Task: estimate the rev-vdW-DF2 result for BH2 adsorbed on Ru(10-15) precovered with 11.8 B per nm² (1.35 nm² cell).
Answer: shortest bond from adsorbate B to surface Ru 2.16 Å, shortest bond from adsorbate H to surface Ru 1.73 Å and longest B-H bond length within the adsorbate 1.38 Å